## kyanite-type Al2GeO5, Ga-for-Ge substitution, 2i site at (0.21, 0.7, 0.07), under the growth conditions most favorable for the defect
r2SCAN with HSE06 band edges results
remark: further charges may be stable
E_f(q = 0, EF = E_VBM): 1.51 eV
E_f(q = -1, EF = E_VBM): 3.34 eV